1. tetragonal Sr₂Cu₄Sb₃As (space group P4̄m2, #115): DFT (r2SCAN) interband imaginary permittivity ε″ at 3 eV 16, interband imaginary permittivity ε″ at 5 eV 7.8
2. Cu3Al (space group I4/mmm): DFT (r2SCAN) real part of the dielectric function at 633 nm -11, imaginary relative permittivity (2nk) at 633 nm 2.9